Computed values

phosphorus pentachloride (R3m, #160) by r2SCAN+D4 → ρ_calc 1.97 g/cc, energy above the convex hull of competing phases 24 meV per atom [lab value: PCl5 (tetragonal, P4/n): density 2.11 g/cm³]
Sr2ThTe4 (I-42d, #122) by r2SCAN+rVV10 → ρ_calc 6.61 g/cc, energy above the convex hull of competing phases 27 meV per atom, cohesive energy 4.64 eV atom⁻¹